DFT results

orthorhombic AgHgCl (Pmn21) by r2SCAN+rVV10 → V/N 23 Å3/atom
tetragonal La2RhIr3Ga4 (P-4m2) by r2SCAN → V/N 19 Å3/atom
Sr2HgNpS5 (Cmc21) by r2SCAN+rVV10 → V/N 24 Å3/atom
rhombohedral Rb3Mn2O8 (R-3m) by r2SCAN+U → V/N 17 Å3/atom